{"formula": "Ru2Co2NiSi10", "sg": "R3m", "case": "+3% biaxial strain in the (0001) plane", "xc": "WC", "N(E) within ~0.4 eV of EF [states/eV per atom]": 0.401}